Calculated properties

Formula  System  Method  Remark  Result
F_i at the SiO2/Si(001) interface (interface model with a dimer)  at a coverage of 1.69 × 10¹⁴ atoms cm⁻²  HSE06 hybrid DFT  a lone dopant may differ; an idealized interface; this method failed its lab check  segregation energy (from the interior of Si) -1.96 eV; potential step from the dopant (rise of SiO2's bands against Si's) -0.12 eV
Im-3m Fe(110) on Fm-3m Co2MnSi(110)  -  r²SCAN+rVV10  -  work of separation 5.45 J/m²; shortest distance across 2.41 Å; contact potential 0.32 eV
tetragonal bismuth oxybromide (001)/cubic zinc selenide (100)  -  r²SCAN+rVV10 with HSE06 band edges  -  valence offset (film less substrate) -2.43 eV
PtGe2 on GaN(0001)  -  r2SCAN meta-GGA  -  interface energy 1.53 J/m²
ZrSi3 on an a-Al2O3 substrate  -  r²SCAN with HSE06 band edges  a learned potential made the glass; doubtful  hole barrier 4.347 eV
crystalline ruthenium on an a-HfO2 substrate  -  r2SCAN meta-GGA  a learned potential made the glass  work function of the parted electrode 4.980 eV; unrelaxed work of separation 1.394 J/m²
cubic TiW(100) [bcc (100)] on cubic scandium nitride (100)  -  r²SCAN+rVV10  this method failed a lab check: work of separation  work of separation 3.92 J/m²
Cmce LaOS(201) on Fm-3m NaI(100)  -  r²SCAN+rVV10 with HSE06 band edges  -  valence offset (film less substrate) 1.33 eV; conduction offset (film less substrate) -0.63 eV